Computed values

CdGaInO4 [Cm], N-for-O substitution (N_O) (next to 2 Cd, 1 Ga and 1 In), 1 of 16 replaced | r²SCAN+D3(BJ)-ATM | total spin moment per cell: 1 μ_B | maximum spin magnetic moment on a single atom: 0.638 μ_B
Ga5AlP5As [P1], O substituting for P (site 4 of 5), 1 in 10 | optB88-vdW (remark: doubtful) | total spin moment per cell: 0.357 μ_B | maximum spin magnetic moment on a single atom: 0.086 μ_B
Pt3V [Pm-3m], Lu-for-vanadium substitution (Lu_V), 1 of 8 replaced | HSE06 (remark: doubtful) | total spin moment per cell: 7.818 μ_B
C2N2PbS2 [C2/c], neutral N-on-S antisite defect (N_S), supercell of 28 atoms | TASK | total spin moment per cell: 1.001 μ_B | maximum spin magnetic moment on a single atom: 0.424 μ_B